Compound & Space group & System & Method & Remark & Result \\
\hline
hydroxylated m-HfO2(-111) with terminal and bridging OH coverages of 2.3 and 2.3 nm⁻² & - & surface Hf atom (bonded to 6 O, and to O of the adsorbate; 1.6 Å below the adsorbate-free surface's top heavy atom) beside intact adsorbed RuCpEt(CO)2, surface coverage 0.76 nm⁻² & r2SCAN on r2SCAN+rVV10 geometries & - & Bader charge of Hf (ground state) 2.67 e; Bader charge of Hf (with the core hole, counting its charge) 2.81 e \\
reaction Al(dmap)Cl* → Al(dmap)* + Cl* on Al-terminated NiAl(100) & - & dmap: 1-dimethylamino-2-propoxide & r2SCAN+rVV10//rev-vdW-DF2 & this method puts whole depositions too far uphill & reaction energy (each species adsorbed separately) -0.20 eV \\
cubic BAs & F-43m, No. 216 & I(As) & G0W0@r2SCAN + r2SCAN relaxation energies & not converged with the cell's size; not checked against measurements & transition level above valence band (+2/+1) 1.02 eV; transition level above valence band (+1/0) 1.70 eV \\
Tm-doped polar orthorhombic Hf0.5Zr0.5O2 (Pca2₁) with Tm on 6.25% of cation sites and charge-compensating vacancies on 1.56% of O sites & - & fully relaxed, single Hf15Zr15Tm2O63 SQS & r2SCAN+rVV10 & not checked against measurements & Hill bulk modulus 216 GPa; Hill shear modulus 106 GPa \\